Computed values

Compound; Space group; Method; Elastic constant C13 [GPa]; Elastic constant C33 [GPa]; Elastic constant C44 [GPa]; Poisson's ratio (Hill average)
rhombohedral Sc3InS6 (scandium indium sulfide); R3; GGA-PBEsol; 63.89; 123.8; 33.90; 0.338